Computed values

[DFT-PBEsol] Al3VC2P2 (P-3m1, #164), on the lattice of Ti3VC2P2: density of states within about 0.4 eV of the Fermi level = 0.351 states/eV per atom
[rev-vdW-DF2] ordered Hf0.4Zr0.6Se0.8Te1.2 (Cm, #8), -3% uniaxial strain along [100]: density of states within about 0.4 eV of the Fermi level = 0.289 states/eV per atom, energy relative to the unstrained cell = 4.836 meV/atom, uniaxial stress, positive in tension = -1.907 GPa
[rev-vdW-DF2] MoReS4 (P2_1/m, #11), at 2 GPa: density of states within about 0.4 eV of the Fermi level = 0.300 states/eV per atom
[GAM] SnVF5 (Immm, #71), no spin: density of states within about 0.4 eV of the Fermi level = 0.962 states/eV per atom